Computed values

PbCdSSe [R3m], ε_biax = +3% in the (0001) plane by LAK => electron band mass 0.28 m₀
Ga₂PAs [P3m1], at the lattice parameters of In₂PAs by GFN1-xTB (tight binding) => compression modulus 28 GPa
Si₅C₃ [Pm] by DFT (PBEsol) => V/N 12.6 Å³ per atom
Na3BrI2 [P-3m1] by PET-OMAD-S (machine-learned potential) => V/N 30.6 Å³ per atom